Formula  Symmetry  Case  Method  Mass-weighted displacement ΔQ between the charge states (+2/+1) [amu^½ Å]  Largest displacement of an atom between the charge states (+2/+1) [Å]
monoclinic HfO2  P21/c  W on Hf's site, net spin 0 μB at charge +2 and 1 μB at charge +1  HISS  1.59  0.12